First-principles data

Q: What does HSE06 on r2SCAN geometries give for an O vacancy (charge +1; the missing O was bonded to 3 In and 1 Ga; nearest metals In at 1.7 Å, Ga at 2.0 Å, In at 2.5 Å, In at 2.5 Å and Zn at 3.3 Å) in low-density amorphous InGaZnO₄ (5.53 g/cm³) (remark: not checked against measurements; a learned potential made the glass; this form is never the stable one in HSE06)?
A: The overall ESR hyperfine broadening from In, Ga and H nuclei (standard deviation σ) is 205.7 mT, the root-mean-square width of the entire electron spin resonance spectrum arising from indium, gallium and hydrogen hyperfine interactions (neglecting the nucleus that broadens it most) is 30.9 mT and the spin PR (fraction of the ~170-atom supercell) is 0.054.